First-principles data

Within PET-MAD-S 1.6 (machine-learned potential), AsMgPSn (I212121) (remark: without LO-TO splitting) is found to have a highest Γ-point phonon frequency of 333 cm-1. CaMgO2 (P3121) was studied in DFT-HSE06 (remark: without LO-TO splitting), where its highest Γ-point phonon frequency equals 641 cm-1. Within HSEsol, AuBiO8W2 (P-1) (remark: without LO-TO splitting) is found to have a highest Γ-point phonon frequency of 948 cm-1. Within N12, SbTe3 (P4/mmm) (remark: without LO-TO splitting) is found to have a highest Γ-point phonon frequency of 144 cm-1. GdNbO4 (I41/amd) (in the GdVO4 lattice) was studied in DFT-HSE06 (remark: without LO-TO splitting), where its highest Γ-point phonon frequency equals 988 cm-1. Nb5Pt3 (Cmmm) was studied in PET-MAD-S 1.6 (machine-learned potential) (remark: doubtful: it relaxed to a cell whose proportions differ from the given one's by over 8%; without LO-TO splitting), where its highest Γ-point phonon frequency equals 248 cm-1. N4Ti3 (Pnma) was studied in DFT-PBEsol (remark: without LO-TO splitting), where its highest Γ-point phonon frequency equals 789 cm-1. Within HSE03, CdMgSSe (Pmm2) ((001) in-plane biaxial strain of -1.5%) (remark: without LO-TO splitting) is found to have a highest Γ-point phonon frequency of 277 cm-1.